First-principles data

formula; method; remark; result
monolayer molybdenum ditelluride stacked on monolayer phosphorene; r²SCAN+rVV10 with HSE06 band edges; this method failed a lab check: barrier for holes; valence-band edge of phosphorene above that of MoTe2 -0.234 eV
orthorhombic perovskite yttrium scandate (110)/single-layer molybdenum disulfide interface; r²SCAN+rVV10; this method missed its lab check; static dielectric constant ε_⊥ of the film perpendicular to its plane 24.2
cubic zirconia (110) grown on rhombohedral barium titanate (11-20); r²SCAN+rVV10 with HSE06 band edges; -; "valence-band edge of ZrO2 above that of BaTiO3 -0.02 eV; conduction-band edge of ZrO2 above that of BaTiO3 1.31 eV"
palladium (111)/magnesium oxide (110) interface; r²SCAN+rVV10; -; interface spacing 2.18 Å